formula & space group & method & energy of mixing ΔE_mix (reference states: BaZn₂Si₂O₇ and BaZn₂Ge₂O₇, both in space group Cmcm) [meV/atom] \\
\hline
Zn₄Ba₂SiGe₃O₁₄ & #6 & DFT-PBEsol & 1.195 \\